Relaxed structures from a DFT study of Cd on In's site at the P core of the 90° Shockley partial in InP (F-43m)

They can include metastable forms and reference structures, such as a clean host or a free molecule. Learned potentials proposed many of the starting structures, and made any amorphous part.

The defect in the dipole's cell (CdIn287P288, charge +1, net moment 2 μB), relaxed in r2SCAN:
576
Lattice="20.4103 -20.5032 0.021 22.9027 20.5032 -0.0398 0 0 16.707" pbc="T T T"
P 11.415 -10.673 0.019
P 28.307 -7.256 0
In 8.954 -6.378 0.014
In 30.707 -6.41 0.024
P 30.792 -3.855 0.017
P 37.692 -3.926 -0.001
P 8.863 -3.812 0.014
In 3.965 -2.983 0.008
In 1.118 0.427 0.005
P 36.881 2.938 -0.005
P 22.067 2.988 -0.015
In 17.369 3.899 -0.011
In 24.495 3.863 -0.014
P 17.428 6.439 0.001
P 24.599 6.419 -0.008
P 31.88 6.361 0.029
In 34.304 7.242 -0.009
In 19.829 7.282 -0.007
In 27.026 7.26 -0.001
P 12.649 9.808 -0.012
P 19.838 9.83 0.002
P 27.054 9.825 -0.008
In 15.043 10.65 0.034
In 22.237 10.693 -0.011
In 29.474 10.679 0.006
P 22.184 13.25 -0.016
P 29.443 13.247 -0.016
In 17.391 14.035 -0.006
In 24.588 14.102 -0.022
In 19.636 17.497 -0.033
P 3.552 -0.443 0.074
In 8.248 0.436 0.054
In 14.636 0.633 0.142
In 31.894 3.775 0.134
P 15.003 13.191 0.094
In 33.194 -3.03 0.295
P 33.924 -0.586 0.916
In 11.932 0.63 1.626
P 36.015 -0.636 1.709
P 12.741 -3.75 1.939
In 12.666 -6.337 2.032
P 30.072 -0.526 2.011
In 25.386 0.441 1.99
In 40.853 0.444 2.043
P 11.417 3.085 2.026
In 6.749 3.907 2.04
In 9.056 7.303 2.029
In 23.227 17.512 2.049
P 17.629 -17.51 2.087
In 20.035 -16.652 2.095
P 19.914 -14.098 2.092
P 27.083 -14.055 2.07
In 15.034 -13.268 2.095
In 22.316 -13.243 2.092
P 15.041 -10.687 2.091
P 22.284 -10.687 2.087
P 29.448 -10.667 2.076
In 31.857 -9.877 2.088
In 10.211 -9.782 2.113
In 17.465 -9.832 2.092
In 24.681 -9.821 2.088
P 17.519 -7.262 2.095
P 24.716 -7.269 2.083
P 31.844 -7.347 2.095
P 10.225 -7.19 2.101
In 19.946 -6.413 2.088
In 27.115 -6.421 2.083
P 20.095 -3.85 2.09
P 27.213 -3.872 2.072
P 5.229 -3.818 2.106
In 36.501 -3.139 2.102
In 15.253 -2.973 2.053
In 22.523 -2.972 2.075
In 29.602 -3.019 2.088
In 7.648 -2.923 2.138
P 15.832 -0.455 2.109
P 22.933 -0.431 2.052
In 4.803 0.433 2.133
In 18.241 0.439 2.073
P 4.398 2.975 2.073
P 18.492 2.986 2.076
P 25.709 2.989 2.06
In 35.519 3.733 2.075
In 28.178 3.812 2.071
In 20.901 3.858 2.075
In 13.785 3.977 2.078
P 35.52 6.332 2.064
P 21.001 6.412 2.082
P 28.244 6.385 2.08
P 13.838 6.497 2.084
In 30.682 7.228 2.128
In 16.249 7.281 2.092
In 23.408 7.28 2.081
P 16.246 9.818 2.114
P 23.436 9.839 2.08
P 30.702 9.815 2.093
In 18.639 10.672 2.092
In 25.849 10.694 2.079
P 18.586 13.22 2.093
P 25.814 13.258 2.07
In 20.972 14.091 2.074
In 28.229 14.122 2.075
P 20.841 16.646 2.056
P 22.858 20.059 2.052
In 34.218 -6.503 2.227
P 33.069 2.884 2.227
P 7.275 -0.377 2.252
P 34.146 -3.974 2.428
Cd 32.362 0.433 2.708
P 12.359 -0.463 3.905
In 28.845 0.408 4.011
In 37.052 0.421 3.958
In 11.619 -2.939 4.093
P 26.437 -0.44 4.129
P 39.556 -0.434 4.054
P 14.931 2.993 4.129
P 36.847 2.97 4.136
In 39.281 3.828 4.126
In 24.506 3.853 4.149
In 10.24 3.976 4.137
P 10.253 6.505 4.12
P 24.445 16.651 4.141
In 19.635 17.534 4.13
P 21.236 -17.522 4.182
In 23.63 -16.661 4.186
P 16.278 -14.111 4.177
P 23.509 -14.108 4.181
In 18.694 -13.255 4.179
In 25.897 -13.244 4.176
P 11.419 -10.686 4.193
P 18.677 -10.692 4.176
P 25.854 -10.696 4.174
In 28.247 -9.86 4.169
In 13.833 -9.787 4.171
In 21.089 -9.836 4.175
P 21.138 -7.276 4.172
P 28.247 -7.325 4.174
P 13.861 -7.198 4.152
In 30.659 -6.572 4.188
In 16.309 -6.383 4.176
In 23.544 -6.405 4.169
In 9.024 -6.262 4.193
P 30.624 -4.059 4.165
P 37.703 -3.899 4.201
P 16.425 -3.809 4.18
P 23.68 -3.849 4.164
P 9.056 -3.648 4.199
In 3.944 -2.99 4.184
In 18.896 -2.981 4.17
In 26.089 -2.982 4.156
P 3.577 -0.443 4.189
P 19.32 -0.44 4.199
In 1.156 0.432 4.157
In 14.725 0.439 4.211
In 21.771 0.437 4.158
P 29.37 2.936 4.176
P 22.074 2.986 4.159
P 7.872 3.103 4.15
In 17.325 3.855 4.162
P 31.878 6.347 4.241
P 17.41 6.404 4.178
P 24.612 6.416 4.161
In 34.306 7.225 4.157
In 12.648 7.318 4.169
In 19.811 7.261 4.17
In 27.038 7.271 4.162
P 12.641 9.847 4.174
P 19.83 9.813 4.175
P 27.077 9.844 4.163
In 15.052 10.633 4.209
In 22.228 10.683 4.168
In 29.5 10.721 4.172
P 22.178 13.239 4.161
P 29.505 13.306 4.158
In 17.393 14.054 4.187
In 24.58 14.095 4.156
In 31.882 3.753 4.292
P 15.025 13.165 4.261
In 8.351 0.591 4.394
In 32.896 -3.076 4.513
P 32.212 -0.621 5.172
In 10.851 0.623 5.633
P 30.131 -0.64 5.969
P 36.112 -0.496 6.127
In 40.819 0.43 6.138
P 20.097 -3.852 6.249
In 29.568 -3.128 6.245
P 22.924 -0.437 6.25
In 25.346 0.457 6.236
P 25.687 3 6.248
P 11.429 3.058 6.176
In 20.895 3.847 6.247
In 28.141 3.841 6.23
In 13.802 3.905 6.203
P 13.835 6.444 6.238
P 35.555 6.394 6.248
In 9.059 7.298 6.224
In 23.407 7.268 6.248
P 25.805 13.241 6.242
In 20.974 14.099 6.246
In 28.218 14.098 6.24
P 20.837 16.657 6.221
In 23.224 17.523 6.226
P 22.861 20.073 6.193
P 17.604 -17.52 6.257
In 20.019 -16.666 6.266
P 19.904 -14.108 6.27
P 27.084 -14.06 6.278
In 22.308 -13.253 6.269
In 15.068 -13.238 6.265
P 15.053 -10.667 6.255
P 22.276 -10.696 6.267
P 29.449 -10.667 6.261
In 31.852 -9.859 6.289
In 10.213 -9.785 6.279
In 17.477 -9.825 6.261
In 24.673 -9.829 6.26
P 17.527 -7.26 6.252
P 24.703 -7.278 6.262
P 31.845 -7.327 6.299
P 10.228 -7.192 6.277
In 19.952 -6.412 6.257
In 27.104 -6.448 6.263
In 12.667 -6.332 6.262
P 27.174 -3.9 6.261
P 5.206 -3.848 6.264
P 12.737 -3.739 6.269
In 15.238 -2.955 6.295
In 22.526 -2.979 6.252
In 36.498 -3.04 6.27
In 7.613 -2.939 6.268
In 4.656 0.429 6.318
In 18.142 0.436 6.293
P 4.388 2.982 6.264
P 18.477 2.978 6.253
In 35.634 3.828 6.269
In 6.75 3.899 6.264
P 20.997 6.404 6.256
P 28.231 6.406 6.259
In 16.235 7.268 6.265
In 30.664 7.256 6.3
P 16.242 9.809 6.295
P 23.433 9.827 6.253
P 30.697 9.834 6.269
In 18.638 10.659 6.263
In 25.847 10.679 6.25
P 18.595 13.205 6.264
In 34.238 -6.518 6.367
P 7.043 -0.437 6.352
P 15.67 -0.407 6.397
P 33.219 2.93 6.423
P 34.186 -3.984 6.482
In 33.816 0.44 6.832
P 10.701 -0.423 8.042
In 29.12 0.422 8.187
In 37.358 0.399 8.156
In 25.89 -13.195 8.35
P 25.874 -10.649 8.35
In 28.274 -9.806 8.347
P 13.892 -7.246 8.327
In 16.331 -6.416 8.348
P 16.476 -3.854 8.344
P 37.692 -3.923 8.348
P 23.686 -3.838 8.346
In 18.926 -3 8.346
In 26.096 -2.958 8.343
In 11.287 -2.937 8.27
P 19.347 -0.461 8.338
P 39.753 -0.452 8.276
P 26.619 -0.43 8.26
In 21.761 0.442 8.327
P 36.88 2.932 8.341
P 7.94 2.993 8.331
P 22.068 2.988 8.338
P 29.385 2.968 8.31
P 14.951 3.137 8.335
In 39.292 3.843 8.322
In 10.283 3.926 8.267
In 17.37 3.9 8.342
In 24.495 3.864 8.335
P 24.598 6.42 8.344
P 10.256 6.461 8.304
In 34.304 7.233 8.34
In 12.654 7.275 8.327
In 19.829 7.282 8.345
In 27.024 7.26 8.349
P 12.65 9.808 8.34
P 27.054 9.824 8.345
In 22.236 10.693 8.341
P 29.444 13.248 8.338
P 22.183 13.25 8.335
In 17.393 14.036 8.347
In 24.588 14.102 8.33
P 24.459 16.659 8.313
In 19.638 17.496 8.318
P 21.224 -17.522 8.357
In 23.614 -16.655 8.365
P 16.28 -14.099 8.359
P 23.512 -14.098 8.358
In 18.698 -13.246 8.359
P 11.414 -10.681 8.373
P 18.674 -10.682 8.355
In 13.839 -9.822 8.35
In 21.088 -9.828 8.354
P 21.135 -7.266 8.351
P 28.304 -7.257 8.353
In 8.954 -6.376 8.367
In 23.545 -6.4 8.351
In 30.705 -6.419 8.376
P 30.783 -3.86 8.365
P 8.864 -3.809 8.368
In 3.965 -2.983 8.361
P 3.551 -0.443 8.426
In 1.118 0.427 8.354
In 8.25 0.434 8.408
P 17.428 6.439 8.354
P 31.878 6.352 8.388
P 19.838 9.831 8.354
In 15.045 10.642 8.386
In 29.473 10.68 8.359
P 15.007 13.183 8.443
In 14.638 0.633 8.497
In 31.868 3.768 8.452
In 33.191 -3.08 8.639
P 33.943 -0.615 9.27
In 11.937 0.632 9.975
P 36.02 -0.63 10.096
P 12.74 -3.751 10.292
In 25.382 0.446 10.344
P 17.631 -17.51 10.44
In 20.038 -16.651 10.448
P 19.915 -14.097 10.446
P 27.083 -14.055 10.423
In 15.026 -13.282 10.449
In 22.318 -13.241 10.446
P 15.035 -10.699 10.445
P 22.287 -10.684 10.44
P 29.449 -10.667 10.43
In 31.858 -9.881 10.441
In 17.461 -9.838 10.446
In 24.684 -9.817 10.441
P 17.516 -7.267 10.449
P 24.721 -7.263 10.437
P 31.846 -7.35 10.448
In 19.944 -6.416 10.442
In 27.121 -6.414 10.437
In 12.665 -6.338 10.385
P 20.094 -3.852 10.445
P 27.226 -3.858 10.428
In 15.251 -2.975 10.406
In 22.522 -2.973 10.431
In 29.627 -3.034 10.45
P 30.044 -0.494 10.364
P 22.932 -0.431 10.408
In 18.24 0.439 10.427
In 40.86 0.445 10.388
P 4.398 2.976 10.426
P 18.491 2.987 10.43
P 25.702 2.992 10.414
P 11.417 3.086 10.378
In 35.54 3.706 10.429
In 28.167 3.817 10.424
In 6.75 3.907 10.392
In 20.9 3.859 10.427
In 13.785 3.977 10.43
P 35.505 6.308 10.419
P 21 6.412 10.434
P 28.239 6.387 10.433
P 13.839 6.497 10.437
In 9.057 7.301 10.383
In 16.25 7.279 10.446
In 23.407 7.281 10.433
P 23.435 9.839 10.433
P 30.7 9.812 10.447
In 18.64 10.672 10.444
In 25.848 10.694 10.432
P 18.588 13.22 10.445
P 25.813 13.257 10.423
In 20.974 14.09 10.427
In 28.227 14.122 10.428
P 20.843 16.644 10.408
In 23.229 17.511 10.401
P 22.863 20.059 10.403
In 10.21 -9.785 10.466
P 10.224 -7.192 10.454
P 5.228 -3.817 10.459
In 36.516 -3.142 10.457
In 7.647 -2.924 10.491
P 15.832 -0.458 10.463
In 4.803 0.434 10.484
In 30.676 7.226 10.482
P 16.247 9.817 10.468
In 34.227 -6.527 10.578
P 7.274 -0.378 10.604
P 33.028 2.881 10.599
P 34.165 -3.994 10.767
In 32.353 0.409 11.014
P 12.355 -0.46 12.258
In 37.095 0.424 12.339
In 11.618 -2.937 12.446
P 39.582 -0.437 12.406
In 28.832 0.424 12.404
P 21.238 -17.521 12.535
In 23.631 -16.659 12.54
P 16.277 -14.11 12.531
P 23.51 -14.107 12.534
In 18.695 -13.253 12.532
In 25.898 -13.242 12.529
P 11.418 -10.691 12.546
P 18.678 -10.691 12.529
P 25.855 -10.694 12.528
In 28.249 -9.858 12.523
In 13.831 -9.791 12.525
In 21.09 -9.835 12.529
P 21.141 -7.275 12.525
P 28.249 -7.322 12.528
P 13.86 -7.201 12.505
In 30.663 -6.58 12.543
In 16.308 -6.385 12.53
In 23.547 -6.403 12.524
In 9.023 -6.262 12.546
P 30.64 -4.061 12.525
P 16.422 -3.811 12.534
P 23.685 -3.847 12.517
In 3.944 -2.991 12.538
In 18.894 -2.982 12.523
In 26.095 -2.983 12.516
P 3.579 -0.443 12.541
P 26.437 -0.437 12.483
In 1.16 0.433 12.508
In 21.767 0.439 12.512
P 29.355 2.945 12.537
P 14.929 2.992 12.482
P 22.072 2.988 12.513
P 36.853 2.968 12.498
P 7.871 3.104 12.503
In 39.29 3.831 12.481
In 17.324 3.855 12.516
In 24.502 3.856 12.506
In 10.241 3.974 12.491
P 17.41 6.404 12.532
P 24.609 6.418 12.515
P 10.254 6.503 12.474
In 34.307 7.22 12.516
In 12.649 7.317 12.523
In 19.811 7.261 12.523
In 27.035 7.272 12.519
P 12.642 9.846 12.528
P 19.83 9.812 12.528
P 27.076 9.844 12.516
In 22.227 10.682 12.522
In 29.498 10.722 12.525
P 22.178 13.238 12.515
P 29.504 13.307 12.51
In 17.397 14.05 12.541
In 24.58 14.094 12.509
P 24.446 16.65 12.494
In 19.642 17.527 12.485
P 37.708 -3.902 12.559
P 9.056 -3.648 12.552
P 19.318 -0.44 12.552
In 14.723 0.438 12.563
P 31.876 6.345 12.594
In 15.054 10.629 12.564
P 15.029 13.162 12.62
In 8.347 0.591 12.747
In 31.857 3.761 12.693
In 32.928 -3.115 12.851
P 32.253 -0.629 13.492
In 10.847 0.62 13.99
P 30.173 -0.625 14.317
P 36.132 -0.499 14.476
In 40.834 0.432 14.496
P 11.429 3.056 14.532
P 22.871 20.073 14.546
P 17.608 -17.519 14.613
In 20.022 -16.664 14.62
P 19.906 -14.106 14.622
P 27.084 -14.06 14.631
In 22.31 -13.251 14.622
In 15.069 -13.237 14.622
P 15.053 -10.666 14.609
P 22.279 -10.693 14.619
P 29.45 -10.667 14.615
In 31.853 -9.859 14.643
In 10.213 -9.784 14.633
In 17.477 -9.825 14.615
In 24.676 -9.826 14.613
P 17.527 -7.26 14.606
P 24.709 -7.274 14.615
P 10.227 -7.192 14.63
In 19.952 -6.412 14.61
In 27.111 -6.44 14.62
In 12.666 -6.332 14.615
P 20.097 -3.852 14.601
P 27.192 -3.89 14.616
P 5.206 -3.848 14.618
P 12.735 -3.738 14.622
In 29.592 -3.119 14.606
In 15.236 -2.955 14.648
In 22.525 -2.978 14.605
In 36.502 -3.042 14.628
In 7.613 -2.939 14.622
P 22.921 -0.437 14.6
In 18.139 0.436 14.647
In 25.341 0.459 14.595
P 4.389 2.982 14.618
P 18.476 2.978 14.607
P 25.684 3.002 14.603
In 20.893 3.848 14.602
In 28.138 3.842 14.608
In 35.635 3.829 14.632
In 6.75 3.899 14.618
In 13.801 3.904 14.557
P 13.835 6.443 14.592
P 20.997 6.404 14.61
P 28.23 6.407 14.614
P 35.555 6.395 14.606
In 9.06 7.298 14.577
In 16.235 7.268 14.621
In 23.407 7.269 14.605
P 23.433 9.828 14.608
P 30.696 9.836 14.62
In 18.639 10.657 14.618
In 25.847 10.679 14.605
P 18.596 13.204 14.619
P 25.804 13.241 14.596
In 20.975 14.098 14.601
In 28.217 14.098 14.594
P 20.839 16.655 14.579
In 23.226 17.522 14.58
P 31.846 -7.327 14.655
In 34.238 -6.513 14.723
P 7.042 -0.436 14.706
P 15.667 -0.407 14.749
In 4.655 0.429 14.672
In 30.663 7.259 14.658
P 16.242 9.809 14.653
P 34.187 -3.979 14.849
P 33.219 2.929 14.784
In 33.85 0.447 15.209
P 10.697 -0.427 16.4
In 37.372 0.405 16.509
In 11.286 -2.941 16.624
P 39.764 -0.451 16.628
P 26.619 -0.431 16.606
In 29.13 0.417 16.593
In 10.284 3.927 16.622
P 21.224 -17.523 16.712
In 23.614 -16.656 16.719
P 16.284 -14.095 16.713
P 23.512 -14.098 16.712
In 18.701 -13.244 16.713
In 25.89 -13.195 16.703
P 18.676 -10.68 16.709
P 25.874 -10.649 16.703
In 13.841 -9.817 16.704
In 21.09 -9.828 16.707
In 28.275 -9.804 16.7
P 21.136 -7.266 16.704
P 13.893 -7.242 16.68
In 16.332 -6.414 16.701
In 23.546 -6.399 16.704
P 16.477 -3.852 16.697
P 23.687 -3.839 16.696
In 18.927 -2.999 16.698
In 26.097 -2.956 16.696
P 19.346 -0.46 16.69
In 21.761 0.442 16.681
P 7.941 2.995 16.685
P 29.402 2.966 16.667
P 14.95 3.137 16.689
In 39.289 3.846 16.675
P 10.256 6.462 16.657
In 12.654 7.276 16.681
P 24.46 16.659 16.668
